DFT results

Q: What does LDA give for SiO2 (#182) (remark: doubtful)?
A: The hole mass (harmonic mean over directions) is 1.592 m_e.

Q: What does PBE+D3(BJ) give for TiSnS4 (#164) ((0001) plane strained biaxially by +1.6%) (remark: doubtful: the gap is so narrow that the bands may be inverted)?
A: The hole mass (harmonic mean over directions) is 0.616 m_e.

Task: estimate the PBEsol result for Zr2N2O (#139) (remark: doubtful).
Answer: hole mass (harmonic mean over directions) 0.736 m_e

Q: What does PBE+D3(BJ) give for MgSnO2 (#74) (-1.2% uniaxial strain parallel to [010]) (remark: doubtful)?
A: The hole mass (harmonic mean over directions) is 0.490 m_e.